Ti2Ag [I4/mmm], Au substituting for Ag, 1 in 9 by DFT (LDA) => DOS within ~0.4 eV of E_F 0.781 states/eV per atom
hexagonal gadolinia, (0001) facet, 11.7 Å film by DFT (PBEsol) => maximum local spin moment 6.761 μB
InAlSc4N6 [C2/m] by BLYP => average electron effective mass 0.52 mₑ
ZrHfCN [P3m1], V_N^×, 36-atom cell, from the pure elements by DFT (PBEsol) => formation energy E_f 2.56 eV
AlGa3N4 [C2/m], (010) facet, 7.5 Å film by DFT (LDA) => vacuum work function 4.91 eV [expt.: Al0.25Ga0.75N (alloy, P63mc): work function 3.2 eV (film, (0001) face, Si-doped n-type, Al/Ga-polarity, 20 nm strained on GaN, cleaned surface, UPS)]
AlGa2In2P5 [Imm2], (010) facet, 6.0 Å film by optB88-vdW (remark: doubtful: it includes the strain energy of another functional's geometry) => surface energy γ 0.91 J m⁻²
VNb2Ta3N6 [P-6] by r2SCAN+rVV10 => DOS within ~0.4 eV of E_F 0.151 states/eV per atom
Zn3SeTe2 [P3m1] by RPBE+D3 => direction-averaged hole mass m_h (harmonic mean) 0.209 mₑ
B3 titanium monocarbide, N_C, 25% N by hybrid DFT (HSE06) (remark: doubtful) => net μ_spin per cell 0.015 μB, maximum local spin moment 0.002 μB
L12 MnPt3 [Pm-3m], (111) surface, 6.8 Å film by DFT (r2SCAN) => vacuum work function 5.18 eV
ZnPdZr2 [P4/mmm] by DFT (PBEsol) => mean atomic volume 17.9 Å3/atom
beta-MoSi2 [P6222], (0001) surface, 11.0 Å film by hybrid DFT (HSE06) => vacuum work function 4.09 eV [expt.: MoSi2 (I4/mmm): work function 4.73 eV]